Q: What does DFT-r2SCAN give for a Zn atom (bonded to 4 O; 3.86 Å from the defect) at an O vacancy holding two H (charge +2; as one H on metal and a hydroxyl; the missing O was bonded to 4 In; nearest metals In at 2.3 Å, In at 2.3 Å, In at 2.3 Å, In at 2.6 Å and Ga at 3.6 Å) in InGaZnO₄ in a low-density amorphous state at 5.53 g/cm³ (remark: such values missed their lab check; a learned potential made the glass; the sign means little, as η is near 1)?
A: The quadrupole coupling C_Q of ⁶⁷Zn is -21.0 MHz and the field-gradient asymmetry η is 0.94.

Q: What does HSE06 ΔSCF on r2SCAN+rVV10 geometries give for a surface Al atom (bonded to 3 O, and to O of the adsorbate; 0.5 Å above the adsorbate-free surface's top heavy atom) beside reacted acetylacetone (enol) (split into C5H7O2 (on Al) and H (on O)) on clean α-Al₂O₃(0001) (coverage = 0.73/nm2) (remark: other products may be lower)?
A: The core-level Al 2p3/2 binding-energy shift (relative to the substrate's own line) is 0.55 eV.

Q: What does r2SCAN-D4//ωB97X-D3(BJ) give for the Cl-loss channel forming Al(SiH₃)⁻ in DEA to gaseous Al(SiH₃)Cl (remark: not checked against measurements)?
A: The thermochemical threshold energy at 0 K is 3.19 eV.

Q: What does LAK give for ZnPdY in P6̄2m, no. 189 (geometry optimized at the r²SCAN level)?
A: The product ρλ of resistivity and mean free path (constant mean free path, along a) is 21.4 ×10⁻¹⁶ Ω m², the product ρλ of resistivity and mean free path (constant mean free path, along c) is 9.10 ×10⁻¹⁶ Ω m² and the product ρλ of resistivity and mean free path (constant mean free path, from the conductivity's mean over directions) is 14.7 ×10⁻¹⁶ Ω m².

Task: estimate the r2SCAN+rVV10//rev-vdW-DF2 result for the reaction SiClF3* → SiF3* + Cl* on Co/Si-terminated CoSi(100) (remark: the same calculation in rev-vdW-DF2 missed its lab check; DFT didn't follow the whole path; the slab's lower magnetic state isn't used).
Answer: activation barrier from the adsorbed reactant 0.45 eV and energy of the transition state relative to the gas-phase reactant -0.09 eV

Q: What does binary-encounter-Bethe (BEB) theory on Hartree-Fock orbitals with an ωB97M-V threshold give for gaseous InH2(NMe3) (name: dihydrido(trimethylamine)indium) (remark: not checked against measurements)?
A: The total electron-impact ionization cross section at 50 eV is 14.5 Å², the total electron-impact ionization cross section at 70 eV is 15.3 Å², the total electron-impact ionization cross section at 100 eV is 14.9 Å², the total electron-impact ionization cross section at 200 eV is 11.9 Å², the total electron-impact ionization cross section at 500 eV is 7.14 Å² and the total electron-impact ionization cross section at 1000 eV is 4.38 Å².

Task: estimate the DFT-r2SCAN result for a fluorine interstitial defect paired with zinc on a lattice site in silicon (charge state -1) (remark: such values missed their lab check; one k-point can split like atoms by about 0.3 eV; the frozen core may make Si's shifts 10 to 20% too large).
Answer: initial-state Si 2p binding-energy shift from the perfect crystal (one atom 3.8 Å from the defect's centre, the higher in value of 2 sorts there) -0.22 eV, initial-state Si 2p binding-energy shift from the perfect crystal (one atom 4.0 Å from the defect's centre) -0.35 eV, initial-state Si 2p binding-energy shift from the perfect crystal (mean over 2 atoms 4.1 Å from the defect's centre) -0.42 eV, initial-state Si 2p binding-energy shift from the perfect crystal (one atom 4.2 Å from the defect's centre) -0.39 eV and initial-state Si 2p binding-energy shift from the perfect crystal (mean over 2 atoms 4.3 Å from the defect's centre) -0.15 eV

Q: What does DFT-r2SCAN give for an O atom (bonded to 1 In and 2 Ga; 3.44 Å from the defect) at an O vacancy holding one H (charge +1; as H on metal; the missing O was bonded to 1 In and 2 Ga; nearest metals Ga at 1.8 Å, In at 2.2 Å, Ga at 2.3 Å, Ga at 3.4 Å and Ga at 3.7 Å) in indium gallium oxide (amorphous, 1 In per 5 Ga) (remark: such values missed their lab check; a learned potential made the glass)?
A: The quadrupole coupling C_Q of ¹⁷O is 4.67 MHz and the field-gradient asymmetry η is 0.21.

Q: What does DFT-r2SCAN give for a zirconium atom occupying a silicon lattice site in beta-silicon nitride in P6₃/m, no. 176 (global-minimum configuration found for each charge state) (remark: the supercell may bias an open shell's anisotropy; not checked against measurements)?
A: The lowest principal value of the elastic dipole (positive if it expands the crystal) (charge -1, Fermi level at the valence band top) is 14.3 eV, the middle principal value of the elastic dipole (positive if it expands the crystal) (charge -1, Fermi level at the valence band top) is 26.3 eV and the highest principal value of the elastic dipole (positive if it expands the crystal) (charge -1, Fermi level at the valence band top) is 29.4 eV.

Q: What does r2SCAN-D4//ωB97X-D3(BJ) give for the gas-phase dissociative ionization e⁻ + RuCpCl(CO)2 → RuCpCl(CO) + CO⁺ + 2 e⁻ (remark: not checked against measurements)?
A: The thermochemical threshold energy at 0 K is 15.61 eV.

Q: What does rev-vdW-DF2 give for RhH(PF₃)₃* on Rh(111)?
A: The net Bader charge on the adsorbate is -0.20 e, the work function change on adsorption (one adsorbate per 1.57 nm²) is 0.21 eV and the highest harmonic wavenumber of the adsorbate is 1087 cm-1.

Task: estimate the DFT-PBEsol result for antipolar Pbca HfO₂ co-doped with 6.25% Al and 6.25% Y on the cation sublattice and charge-compensated by 3.12% vacancies on the O sublattice (zero external stress, random alloy modelled by one Hf₂₈Al₂Y₂O₆₂ SQS) (remark: not checked against measurements; the polar phase is strongly distorted).
Answer: energy relative to the polar Pca21 phase -12.1 meV per formula unit

Q: What does rev-vdW-DF2 on r2SCAN+rVV10 geometries give for amorphous Si2N2O (over 5 cells of 110 atoms) (remark: a learned potential made the glass)?
A: The computed median gap at Γ with tail states is 3.25 eV.

Task: estimate the optB88-vdW//rev-vdW-DF2 result for the net deposition reaction MoCl₄ (g) + 4⁄3 SiH₃CH₃ (g) -> Mo (s) + 4⁄3 SiCl₃CH₃ (g) + 2 H₂ (g) (remark: this method missed its lab check, putting depositions too far uphill).
Answer: electronic reaction energy -2.80 eV, reaction free energy with each gas at 1 bar (200 °C) -3.10 eV, reaction free energy with each gas at 1 bar (300 °C) -3.15 eV and reaction free energy with each gas at 1 bar (400 °C) -3.21 eV

Task: estimate the transition-state theory on optB88-vdW//r2SCAN+rVV10 result for the reaction HfI4 → HfI3* + I* on clean (111) facet of Pt (1.07 nm² slab cell, gas phase at 10 Pa) (remark: r2SCAN+rVV10 missed its lab check on sticking probabilities; its electronic state is in doubt; the product can fall back, so it assumes a further step that takes 1 s).
Answer: log10 of the net rate per site in s⁻¹, ignoring competing reactions (150 °C) 2.8, log10 of the net rate per site in s⁻¹, ignoring competing reactions (250 °C) 2.3, log10 of the net rate per site in s⁻¹, ignoring competing reactions (350 °C) 1.8 and log10 of the net rate per site in s⁻¹, ignoring competing reactions (450 °C) 1.6

Task: estimate the rev-vdW-DF2 result for the reaction Ru(tmm)(CO)3* → Ru(CH2C(CH)CH2)(CO)3* + H* on Ru(0001) precovered with 5.0 O per nm² (1.59 nm² cell, tmm: trimethylenemethane) (remark: this method missed its lab check on clean surfaces' barriers).
Answer: activation barrier from the adsorbed reactant 0.32 eV, energy of the transition state relative to the gas-phase reactant -2.26 eV and energy of the transition state less that on the clean surface, both relative to the gas 0.78 eV

Task: estimate the r2SCAN+rVV10 on rev-vdW-DF2 geometries result for an ordered monolayer of the amine C8H19N (R-NH2 → RNH2*, R = octyl) on clean Cu(111) single-crystal surface (remark: not checked against measurements; a small difference, which magnifies errors).
Answer: reaction energy per added molecule (on going from 3.64 to 4.55 per nm², negative if favourable) -0.9 eV

Q: What does r2SCAN+rVV10//rev-vdW-DF2 give for the reaction Ir(MeCp)(cod)* → Ir(cod)* + (MeCp)* on Ir(111) (cod: 1,5-cyclooctadiene) (remark: the same calculation in rev-vdW-DF2 missed its lab check; the saddle is mainly another motion than the bond's breaking)?
A: The activation barrier from the adsorbed reactant is 0.91 eV and the energy of the transition state relative to the gas-phase reactant is -0.73 eV.

Task: estimate the PBE0-D3(BJ) result for the gas-phase reaction Ir(allyl)(C2H4)2 → Ir(C2H4)2 + allyl (remark: not checked against measurements).
Answer: bond dissociation enthalpy at 298 K 262.2 kJ/mol and reaction entropy at 298 K and 1 bar 191 J/(mol K)

Task: estimate the r2SCAN+rVV10 result for a free-standing (100) film of 6 cation layers cut from polar orthorhombic (Pca21) ZrO2 (polar axis c, 1×2 cell, bare) (remark: not checked against measurements).
Answer: mean cation Bader charge in cation layer 1 (counted from the surface, mean of both faces) 2.60 e, mean cation Bader charge in cation layer 2 (counted from the surface, mean of both faces) 2.67 e and mean cation Bader charge in cation layer 3 (counted from the surface, mean of both faces) 2.68 e

Q: What does rev-vdW-DF2 give for an ordered monolayer of the phosphonic acid C12H11O3P (R-PO(OH)2 → RPO3H* + H*, R = biphenyl-4-yl, H* on a surface anion) on bare monoclinic WO3(001) (3.69 molecules per nm², 2 per cell) (remark: protons moved, so the layer isn't quite the equation's product)?
A: The mean number of bonds to the surface is 1 per molecule and the mean bond length from the molecule's O to the surface's W is 2.20 Å.

Q: What does r2SCAN+rVV10 give for wurtzite ZnO with 25% Be on the cation sublattice ((0001) film, in-plane biaxial strain -3%, a single quasi-random Zn₃₆Be₁₂O₄₈ configuration) (remark: not checked against measurements)?
A: The longitudinal sound speed along c at open circuit is 7.15 km/s.

Task: estimate the RPBE//rev-vdW-DF2 result for HF* → F* + H* on the Si-terminated C49-TiSi₂(021) surface (a < c < b).
Answer: activation barrier from the adsorbed reactant 0.24 eV and energy of the transition state relative to the gas-phase reactant 0.16 eV

Q: What does PBEsol on r2SCAN+rVV10 geometries give for a free-standing (101) film of 6 cation layers cut from rutile (P42/mnm) TiO2 (2×1 cell, with 2 HCl taken up on each face per 50 Å² cell) (remark: not checked against measurements)?
A: The surface energy (mean of both faces, relative to the crystal and free HCl at 0 K) is 0.2 J/m2 and the energy change from the bare film (per HCl taken up, negative if favorable) is -1.510 eV.